DFT results

Task: estimate the rev-vdW-DF2 result for CH₃CH(CH₃)OH(ads) → CH₃CH(CH₃)O(ads) + H(ads) on Mo(110) at an O precoverage of 10.7 nm⁻² (supercell area of 1.12 nm²) (remark: the layer has a lower arrangement that the search missed).
Answer: O–H distance in the transition state, breaking bond 1.30 Å, rigid-slab imaginary frequency at the first-order saddle point, given as a positive number 1481 cm⁻¹, Q_ads^TS (Bader, net) -0.30 e and E_ZPE(TS) − E_ZPE(IS) -0.20 eV